Calculations on the (201̄) surface of As₃Cd₂Ge₂P (C2) with r²SCAN+rVV10 yield a specific surface energy of 0.82 J m⁻². Calculations on the (101̄0) surface of NiAs-type IrSb with r2SCAN yield a workfunction of 4.82 eV. With r2SCAN, we obtain for the silver aluminum tin selenide Ag₂Al₂Sn₂Se₇ (P1) (spin polarization neglected) a ρ of 4.77 g/cm3 and an E_coh of 3.37 eV atom⁻¹. Calculations on the magnesium mercury telluride Mg₃Hg₂Te₅ (I4̄m2) with HSE06 with spin-orbit coupling where it matters, averaged at 300 K, over all directions yield an average hole effective mass (HSE06) of 0.70 mₑ. Calculations on Ge₂MnO₆Zn (C2/c) with r²SCAN+U yield a ΔEf of -1.91 eV atom⁻¹. Calculations on intermetallic Pd₂SnBi (Pmmn) with r²SCAN+rVV10 yield a net magnetic moment μ of 0.00 Bohr magnetons per atom. With r2SCAN, we obtain for the scandium iron telluride Sc₆FeTe₂ (P6̄2m) a ΔEf of -0.65 eV atom⁻¹. When Sr3(PO4)2 (R-3m) is measured, the density is 4.53 g/cm³ (trigonal). Calculations on alpha-Sr3(PO4)2 (R-3m) with r2SCAN yield a ρ of 4.53 g/cm3, an E_hull (compound itself excluded from the hull) of -48 meV per atom and an E_coh of 5.83 eV atom⁻¹. Calculations on As₂BaO₇Zn (P2₁/c) with r2SCAN yield a shear modulus G of 30 GPa and a modulus of elasticity of 77 GPa. Calculations on the (211) surface of yttrium manganese oxide Y₂Mn₂O₇ (Fd3̄m) with HSE06, as a correction to r²SCAN+rVV10 (remark: a learned potential puts a cut that couldn't be used 0.44 J/m² lower) yield a HSE06 ionization potential of 6.71 eV and a hybrid-functional (HSE06) electron affinity at the most stable facet of 3.95 eV. With r²SCAN+U+rVV10, we obtain for CdMoO₆Te (P4̄2₁m) a net magnetic moment μ of 0.00 Bohr magnetons per atom. Calculations on the hafnium tin oxide HfSnO₄ (P2/c) with PBE0 yield a theoretical band gap Eg of 6.01 eV.